Calculated properties

At the PET-OMat-S (machine-learned potential) level, ilmenite-type ZnGeO3 (ε_biax = +1.5% in the (11-20) plane) shows a volume per atom of 10.5 Å3/atom.

According to PBEsol, CaMgSeS [No. 38] (-3.6% axial strain along [010] at fixed cross-section) (remark: without LO-TO splitting) has a maximum zone-center phonon frequency (no LO-TO splitting) of 367 cm^-1.

According to PET-OMat-S (machine-learned potential), CdZnGe2Sb4 [I-4] has a minimum optical phonon frequency ω_min at the Γ point (imaginary modes negative) of 29.96 cm^-1.

According to vdW-DF-cx, Mg3Co2Cu [No. 65] has a volume per atom of 14.1 Å3/atom.

According to HISS, PbZn3S2Se2 [No. 6] (at the lattice parameters of HgZn3S2Se2) has a computed Eg^dir of 2.755 eV.

According to optPBE-vdW, LaGaSi2 [No. 164] has a ΔEf of -0.44 eV/atom.

At the r²SCAN level, CsKLi2Se2 [No. 99] shows a directionally averaged hole effective mass (harmonic mean) of 0.977 m₀.

According to HSE06, Ba2ScRuO6 [Fm-3m] (remark: not the ground state) has a volume per atom of 13.3 Å3/atom.

According to PBEsol, Ti2MoAu [Fm-3m] has an orientationally averaged unscreened plasma frequency of 4.572 eV, a direction-averaged ρλ of 8.743 10⁻¹⁶ Ω m², an isotropic Poisson ratio (VRH) of 0.344, a polycrystalline longitudinal sound velocity of 5.124 km/s, an isotropic aggregate VS of 2.501 km/s and a Debye characteristic temperature from elastic data of 334.6 K.

At the r²SCAN level, MgYPdAg [No. 216] shows a K0 of 83 GPa.

According to HSE06, LaPtAs [No. 109] has a K0 of 115 GPa.

At the BEEF-vdW level, Hf3Rh [Fm-3m] (on the lattice of Nb3Rh) shows a minimum optical phonon frequency ω_min at the Γ point (imaginary modes negative) of 143.2 cm^-1.

At the LDA level, CoRh2In [Fm-3m] shows a computed E_gap of 0.00 eV.

According to PBEsol, ZrTa3Ga2 [No. 42] has a K0 of 179 GPa.

At the MS1 level, HfMoC [No. 157] shows a computed E_gap of 0.00 eV.

At the PBEsol level, NbPt [No. 123] (remark: without LO-TO splitting) shows a maximum zone-center phonon frequency (no LO-TO splitting) of 191 cm^-1.